formula  space group  system  theory  hole density-of-states effective mass (HSE06 bands) [m0]
tetragonal MgHg$_2$CdGe$_2$Si$_2$P$_8$  P$\bar{4}$  carriers: holes  PBEsol, with HSE06's band energies  0.40